## InGaZnO4, oxygen recoil atom, layered, Ga/Zn-ordered structure, axes b < a < c, bonded to 3 In and 1 Zn, 182-atom cell at 0 K, kicked along [-0.12 -1 0.98], 48° from pointing at a bonded neighbour, on a line that passes 0.6 Å from the Ga atom 4.5 Å ahead, one trajectory after a recoil of 15.7 eV
r2SCAN molecular dynamics results
remark: may be off, as a trajectory didn't conserve energy well
In–In distance of closest approach in the simulation cell: 3.06 angstrom
shortest In-O interatomic distance in the supercell during the trajectory: 1.69 angstrom
shortest In-Zn interatomic distance in the supercell during the trajectory: 3.32 angstrom
O–O distance of closest approach in the simulation cell: 1.78 angstrom
shortest O-Zn interatomic distance in the supercell during the trajectory: 1.74 angstrom
Zn–Zn distance of closest approach in the simulation cell: 3.00 angstrom